Computed values

## ordered Cu₃Ta₀.₅Nb₀.₅S₄ [P4̄m2], T = 300 K
r²SCAN results
phonon frequency at 50% of cumulative κ_lat (grain size 100 nm): 49 cm-1
phonon frequency at 90% of cumulative κ_lat (grain size 100 nm): 78 cm-1

## hexagonal cadmium sulphide, n-type carriers
r2SCAN + SOC results
Seebeck coefficient at 600 K and a carrier concentration of 1e+18 cm⁻³: -354 uV/K
Seebeck coefficient at 600 K and a carrier concentration of 1e+19 cm⁻³: -171 uV/K
Seebeck coefficient at 600 K and a carrier concentration of 1e+20 cm⁻³: -54 uV/K

## MnZnGeO₄ [Pnma], T = 300 K
r2SCAN+U results
median group velocity vg of the heat carriers in the most thermally resistive direction: 2.0 km s⁻¹
median lifetime of the phonons responsible for heat conduction along the hardest heat-flow direction: 6.3 ps

## Al₂Fe₃Si₃ [P1̄], T = 600 K
r²SCAN results
median free path ℓ of the phonons that carry heat: 20 nm
median heat-carrier speed: 4.6 km s⁻¹
median lifetime of heat-carrying phonons: 4.1 ps

## ordered Mg₀.₅Hg₀.₅S [Cm], T = 300 K
r²SCAN results
100 × F_cubic/F_harmonic at classical thermal displacements: 25
Γ_4ph as a percentage of Γ_total for heat-carrying phonons: 29
100 × κC/(κP + κC): 10

## Rh₅Ca₂B₄ [Fmmm]
r²SCAN results
1D u_rms(Ca) at 298 K: 0.090 angstrom
1D u_rms(Rh) at 298 K: 0.064 angstrom
1D u_rms(B) at 298 K: 0.079 angstrom

## SnCaBa [Pnma], T = 300 K
r²SCAN results
100 × F_cubic/F_harmonic at classical thermal displacements: 19
Γ_4ph as a percentage of Γ_total for heat-carrying phonons: 11
100 × κC/(κP + κC): 5

## CuAlSnS4 [Imma], at 300 K
r²SCAN results
lattice thermal conductivity along the a axis within a single 100 nm grain: 3.4 W/(m K)
lattice thermal conductivity along the b axis within a single 100 nm grain: 3.2 W/(m K)
lattice thermal conductivity along the c axis within a single 100 nm grain: 2.7 W/(m K)

## ordered Mg₀.₂₅Cd₀.₇₅Te [I4̄2m], n-type carriers
r2SCAN + SOC results
Seebeck coefficient at 300 K and a carrier concentration of 1e+18 cm⁻³: -233 uV/K
Seebeck coefficient at 300 K and a carrier concentration of 1e+19 cm⁻³: -82 uV/K
Seebeck coefficient at 300 K and a carrier concentration of 1e+20 cm⁻³: -23 uV/K

## copper(II) selenate (CuSeO₄) [Pnma], T = 600 K
r²SCAN results
lattice contribution to the thermal conductivity: 1.5 W/(m K)
phonon thermal conductivity of the isotopically pure crystal: 1.5 W/(m K)
lattice contribution to the thermal conductivity with 100 nm grains: 1.4 W/(m K)
phonon thermal diffusivity Dph: 0.49 mm²/s
ρc_v: 3.04 MJ/(m³ K)
heat-capacity-weighted anharmonic phonon linewidth as a percentage of frequency: 7.5

## BaInCrF6 [P3m1]
r2SCAN+U results
phonon cutoff frequency: 577 cm-1
maximum ωLO(Γ): 577 cm-1
phonon band centre: 230 cm-1
Debye temperature ΘD based on the mean phonon frequency ⟨ω⟩: 441 K
width of the widest forbidden frequency range between phonon bands: 93 cm-1
zero-point vibrational energy (ZPVE): 42.8 meV/atom

## Mg3BiN [Pm-3m], electrons
r2SCAN + SOC results
remark: The undoped crystal's own electrons and holes change the coefficient by 10 μV/K or more up to 10¹⁸ per cm³ at 900 K, and the second set's often at heavier doping and lower temperature too. Those values hang on the gap, and on giving electrons and holes the same relaxation time. r2SCAN usually makes a gap too narrow. HSE06 gives these bands a gap of 0.80 eV
Seebeck coefficient at 900 K and a carrier concentration of 1e+18 cm⁻³: -396 uV/K
Seebeck coefficient at 900 K and a carrier concentration of 1e+19 cm⁻³: -363 uV/K
Seebeck coefficient at 900 K and a carrier concentration of 1e+20 cm⁻³: -189 uV/K
Seebeck coefficient at 900 K and a carrier concentration of 1e+21 cm⁻³: -83 uV/K

## ordered W₀.₇₅Mo₀.₂₅ [Immm]
r²SCAN results
1D u_rms(W) at 298 K: 0.047 angstrom
1D u_rms(Mo) at 298 K: 0.047 angstrom

## In2S3 [Cmc21], holes
r2SCAN + SOC results
maximum power factor divided by relaxation time at 300 K: 42 ×10¹⁰ W/(m K² s)
maximum power factor divided by relaxation time at 600 K: 72 ×10¹⁰ W/(m K² s)
maximum power factor divided by relaxation time at 900 K: 83 ×10¹⁰ W/(m K² s)

## AlHg₂CuTe₄ [Pmn2₁]
r2SCAN+rVV10 and r2SCAN results
single-crystal elastic constant C44: 15.3 GPa
single-crystal elastic constant C55: 15.0 GPa
single-crystal elastic constant C66: 16.6 GPa

## RhYB₄ [Pbam]
r²SCAN results
lattice vibrational free energy at 50 K: 84 meV/atom
lattice vibrational free energy at 100 K: 83 meV/atom
lattice vibrational free energy at 200 K: 77 meV/atom
lattice vibrational free energy at 298 K: 65 meV/atom
lattice vibrational free energy at 600 K: -5 meV/atom
lattice vibrational free energy at 1000 K: -149 meV/atom

## ordered Cd₀.₂₅Zn₀.₇₅Se [Amm2]
r²SCAN results
Kurtz–Perry effective second-harmonic generation coefficient dKP: 20.1 pm/V
largest second-harmonic generation d coefficient for all-parallel polarisations: 29.1 pm/V
Miller δ: 0.123 pm/V

## xenotime YPO4 [I41/amd], holes
r2SCAN + SOC results
Seebeck coefficient at 300 K and a carrier concentration of 1e+18 cm⁻³: 670 uV/K
Seebeck coefficient at 300 K and a carrier concentration of 1e+19 cm⁻³: 472 uV/K
Seebeck coefficient at 300 K and a carrier concentration of 1e+20 cm⁻³: 278 uV/K
Seebeck coefficient at 300 K and a carrier concentration of 1e+21 cm⁻³: 125 uV/K

## LiCdSb [F-43m]
r2SCAN+rVV10 results
constant-volume specific heat capacity at 298 K: 0.294 J/(g K)

## VTaO₅ [P4/n], T = 300 K
r²SCAN results
100 × F_cubic/F_harmonic at classical thermal displacements: 14
Γ_4ph as a percentage of Γ_total for heat-carrying phonons: 10
100 × κC/(κP + κC): 7

## AlCaAsO [P6₃mc], T = 300 K
r²SCAN results
median free path ℓ of the phonons that carry heat: 34 nm
median heat-carrier speed: 3.0 km s⁻¹
median lifetime of heat-carrying phonons: 11 ps

## huntite-type holmium aluminum borate
r²SCAN results
frequency of the most intense Raman mode: 1023 cm-1
strongest Raman peak area as % of total spectral area: 29
Raman efficiency of the strongest peak: 11 ×10⁻⁹ per cm per sr
summed Raman efficiency ΣS_i (all peaks): 39 ×10⁻⁹ per cm per sr
isotropic average of the electronic dielectric tensor: 3.08

## NbLiCs₂S₄ [P1̄]
r2SCAN+rVV10 results
lattice vibrational free energy at 50 K: 33 meV/atom
lattice vibrational free energy at 100 K: 27 meV/atom
lattice vibrational free energy at 200 K: 3 meV/atom
lattice vibrational free energy at 298 K: -31 meV/atom
lattice vibrational free energy at 600 K: -177 meV/atom
lattice vibrational free energy at 1000 K: -429 meV/atom

## Fe₃Cu₂Sr₄O₈Se₂ [I4/mmm]
r²SCAN results
phonon band centre: 249 cm-1
Debye temperature ΘD based on the mean phonon frequency ⟨ω⟩: 477 K
width of the widest forbidden frequency range between phonon bands: 35 cm-1
zero-point vibrational energy (ZPVE): 46.2 meV/atom
constant-volume specific heat capacity at 298 K: 0.440 J/(g K)

## Cr₂BaAs₂ [I4/mmm]
r²SCAN results
αV/3 at 300 K: 15.7 ppm/°C
average linear CTE (300–1000 K): 16.5 ppm/°C
αL (full QHA, 300 K): 17.1 ppm/°C
electronic contribution to the thermal expansion coefficient: 0.2 ppm/°C
average Gruneisen parameter at 300 K: 1.42
rate of pressure rise with temperature at constant volume at 300 K: 2.5 MPa/K

## Ag₂GeTe₂Se [Cmc2₁]
HSE06 + SOC results
Seebeck coefficient along a at zero doping and T = 300 K: -681 uV/K
Seebeck coefficient along a at zero doping and T = 600 K: -341 uV/K
Seebeck coefficient along a at zero doping and T = 900 K: -221 uV/K
undoped thermopower at 300 K with ∇T along b: -648 uV/K
undoped thermopower at 600 K with ∇T along b: -294 uV/K
undoped thermopower at 900 K with ∇T along b: -165 uV/K

## beta-RuP4 [P-1], at 300 K
r²SCAN results
lattice thermal conductivity along the a axis within a single 100 nm grain: 13 W/(m K)
lattice thermal conductivity along the b axis within a single 100 nm grain: 13 W/(m K)
lattice thermal conductivity along the c axis within a single 100 nm grain: 12 W/(m K)

## PtAsS4 [C2/m], at 600 K
r2SCAN+rVV10 results
median group velocity of heat-carrying phonons along the direction of highest thermal conductivity: 2.6 km s⁻¹
median lifetime of heat-carrying phonons along the direction of highest thermal conductivity: 5.2 ps

## Tl₂Ni(H₂P₂O₇)₂·2H₂O [P1̄]
r2SCAN+U+rVV10 results
calculated min. direct gap: 4.92 eV
bandgap calculated with spin–orbit coupling (SOC): 4.68 eV

## NH₄NaSO₄·2H₂O [P2₁2₁2₁]
r2SCAN and r2SCAN+rVV10 results
refractive index na (E ∥ a): 1.454
refractive index for light polarized along the b axis: 1.477
index of refraction for c-polarized light: 1.478
expt.: refractive index = 1.453 (lecontite, at 589 nm, greatest principal value), refractive index = 1.452 (lecontite, at 589 nm, middle principal value)

## InFeAg₂O₄ [P3̄m1]
r2SCAN+U and HSE06 results
frequency of the highest polar LO mode: 666 cm-1

## magnesium dimolybdate (MgMo₂O₇) [P2₁/c]
r²SCAN results
slope of ω(P) for the highest-energy phonon: 2.7 cm-1/GPa
mode Grüneisen parameter γ of the highest optical phonon: 0.07
modulus of volume elasticity: 25 GPa